| compound | symmetry | system | functional | remark | ω<sub>max</sub>(Γ) [cm^-1] |
|---|---|---|---|---|---|
| ordered Sc<sub>0.4</sub>In<sub>0.4</sub>Ga<sub>0.2</sub>N | R-3m | - | PBEsol | without LO-TO splitting | 621 |
| Cd5HgS3Te3 | Cm | - | PET-MAD-S 1.6 (machine-learned potential) | without LO-TO splitting | 275 |
| ordered NiGe<sub>0.25</sub>Si<sub>0.75</sub> | P4mm | - | PBEsol | without LO-TO splitting | 389 |
| FeRhCu2 | P4/mmm | - | PBEsol | without LO-TO splitting | 256 |
| SnCoTiLi | F-43m | - | HSE06 | without LO-TO splitting | 472 |
| Cu<sub>2</sub>Rh<sub>3</sub> | R-3m | - | HSE06 | without LO-TO splitting | 244 |
| Sn<sub>3</sub>NiEu | I4mm | - | PET-OMat-S (machine-learned potential) | without LO-TO splitting | 226 |
| C<sub>18</sub>H<sub>10</sub>Cl<sub>2</sub>N<sub>2</sub>O<sub>4</sub> | P2<sub>1</sub>/c | at p = 6 GPa | rVV10 | without LO-TO splitting | 3228 |
| C<sub>5</sub>H<sub>12</sub>N<sub>2</sub>S | P2<sub>1</sub>/c | - | rVV10 | without LO-TO splitting | 3243 |
| Rb2PbBr2I2 | I4/mmm | - | vdW-DF3-opt2 | without LO-TO splitting | 130 |
| rock-salt tantalum carbide | Fm-3m | - | r2SCAN | without LO-TO splitting | 534 |
| FeNi<sub>2</sub>Nb | P4/mmm | - | SevenNet-0 (machine-learned potential) | without LO-TO splitting | 239 |
| Rb2MnI4 | I4/mmm | - | LDA | not the ground state; without LO-TO splitting | 148 |
| Ga<sub>2</sub>Mg<sub>2</sub>S<sub>2</sub>Se<sub>3</sub> | P-3m1 | - | optPBE-vdW | without LO-TO splitting | 418 |
| C<sub>22</sub>H<sub>25</sub>Br<sub>2</sub>NO<sub>2</sub>S<sub>2</sub>Pb | P-1 | - | rVV10 | without LO-TO splitting | 3134 |
| Pt<sub>10</sub>NbTi | C2/m | - | SevenNet-l3i5 (machine-learned potential) | without LO-TO splitting | 197 |